First-principles data

compound & symmetry & case & functional & remark & result \\
\hline
hydroxylated monoclinic HfO2(-111), with 2.3 terminal OH and 2.3 bridging OH per nm² & - & reaction O-H* + Ge2H6 → O-GeH3* + GeH4 (first ligand exchange; GeH3 = germyl), 1.31 nm² cell & transition-state theory on HSE06-D3(BJ)//r²SCAN+rVV10 & r2SCAN+rVV10 missed its lab check on barriers & log10 of the rate constant of crossing the barrier in s⁻¹ (from the adsorbed state, 300 °C) 2.0; log10 of the rate constant of crossing the barrier in s⁻¹ (from the adsorbed state, 400 °C) 3.4 \\
2H-aluminium nitride & - & $\mathrm{Y_{Al}}$-$\mathrm{Vac_{N}}$, charge -1, spin 1, about Cs symmetry, nucleus: Al with 3 N at 1.90 to 1.95 Å, 2.91 Å from the atom with the most spin, mean of 2 alike & HSE & the ground state is unsure; the isotropic part lacks core polarization & principal ²⁷Al hyperfine value (smallest in size) 140 MHz; principal ²⁷Al hyperfine value (middle in size) 145 MHz; principal ²⁷Al hyperfine value (largest in size) 170 MHz \\
HfZrO$_4$ (hafnium zirconate) & Pc, no. 7 & $\mathrm{Al_{Hf}}$-$\mathrm{W_{Hf}}$, polar orthorhombic phase, Hf and Zr in alternate (001) planes, charge -2, spin 3/2, about C1 symmetry, nucleus: Zr with 7 O at 2.04 to 2.24 Å, 3.39 Å from the atom with the most spin & HSE & hardly checked against measurements for such a metal; the isotropic part is numerically unsure by about 3 MHz; the isotropic part lacks core polarization & isotropic ⁹¹Zr hyperfine coupling a -6.02 MHz \\
HBr on α-quartz SiO$_2$(10$\bar{1}$0) bearing 7.6 vicinal silanols per nm² & - & coverage 0.76 per nm², intact & rev-vdW-DF2//r²SCAN+rVV10 & the same calculation in r2SCAN+rVV10 missed its lab check & adsorption energy (negative if bound) -0.32 eV \\
amorphous indium-gallium oxide (3:1 In:Ga) & - & O atom (bonded to 2 In and 1 Ga; 3.49 Å from the defect) at interstitial H (charge -1; as a hydroxyl; nearest metals In at 2.3 Å, In at 2.4 Å, In at 2.7 Å, In at 2.9 Å and In at 2.9 Å) & r²SCAN & such values missed their lab check; a learned potential made the glass; metals trap two of the electrons, and in HSE06 such forms are almost never as stable as charge +1 & quadrupole coupling C_Q of ¹⁷O 5.74 MHz; field-gradient asymmetry η 0.39 \\
diamond cubic elemental silicon & Fd$\bar{3}$m, no. 227 & $\mathrm{As_{Si}}$-$\mathrm{Si_{i}}$, net spin 0 μB at charge +1 and 1 μB at charge 0 & HSE & it has rearranged away from the named sites; such values missed their lab check & relaxation energy (charge +1, from the geometry of charge 0) 0.30 eV; relaxation energy (charge 0, from the geometry of charge +1) 0.31 eV \\
GaAs & F-43m & As vacancy at the Ga core of the Frank partial of vacancy type, Burgers vector 1/3⟨111⟩, line along ⟨110⟩, fault plane (111), lowest core structure found, one defect per 16.0 Å of line & dielectric-dependent r²SCAN hybrid on r²SCAN geometries & the same calculation in r2SCAN missed its lab check in Si; includes the potential of a charged line, which depends on the cell; may include the metastable core's own relaxation & binding energy to the dislocation (positive if they attract, Fermi level at mid-gap, charge -1 at the core and +1 in the bulk) 2.15 eV \\
near-interface V_N–Cl defect in the Al$_2$O$_3$/Al$_{0.25}$Ga$_{0.75}$N(0001) stack & - & 1.5 Å into the Al0.25Ga0.75N from interface 1, the Ga face, (0001), of Al0.25Ga0.75N against Al2O3 & r²SCAN & one site in one model; shallow levels aren't counted & stable charge with the Fermi level at the VBM of Al0.25Ga0.75N 2 e; stable charge with the Fermi level at the CBM of Al0.25Ga0.75N 0.00 e \\